Computed values

Ge₈Pd₂₁ (I4₁/a, #88) was studied in DFT (r2SCAN), where its average volume per atom equals 15.0 A^3/atom.

Within DFT (r2SCAN), BaSr8Ca4 (I4/m) is found to have a mean interband contribution to Im ε between 800 and 2500 nm of 25.5, an average 700–1350 nm optical absorption per particle volume for a small spherical nanoparticle in water of 6.6 μm² per μm³ and an average 400–700 nm optical absorption per particle volume for a small spherical nanoparticle in water of 78.4 μm² per μm³.

Mg₄SeTe₃ (P-4m2, #115) was studied in derived from AMSET without the carriers' screening of phonons (r²SCAN's bands fitted to HSE06's, with spin-orbit coupling), and from the phonons' Boltzmann equation (r²SCAN+rVV10), where its ZT at optimal n-type doping (T = 300 K, calculated κL) equals 0.006.

C₄N₃Ti₈ (C2/m, #12) was studied in DFT (PBEsol), where its bulk elastic modulus equals 254 GPa.

Within r²SCAN+rVV10, AlCu₂InSe₄ (I-4, #82) is found to have a density of 5.34 g cm⁻³, an energy relative to competing phases of 4 meV atom⁻¹ and an atomisation energy per atom of 3.82 eV per atom.

Within DD-r²SCANH with spin-orbit coupling, SrAl2O(BO3)2 (R-3c) is found to have a theoretical band gap of 8.94 eV.

SbSe₄Te (P2/m, #10) was studied in r²SCAN+rVV10, where its density equals 5.79 g cm⁻³, its atomisation energy per atom equals 2.77 eV per atom and its DOS at the Fermi level equals 0.38 per eV per atom.

Within DFT (r2SCAN), Ba₃Nb₂O₇ (I4/mmm, #139) is found to have a shear modulus of 70 GPa and a modulus of elasticity of 180 GPa.